Computed values

r²SCAN+rVV10 run on Ra2CeS4 (space group Pbam) finished: effective hole mass parallel to b = 2.3 m₀, hole mass parallel to the c-axis = 3.1 m₀, hole effective mass along the a axis = 4.5 m₀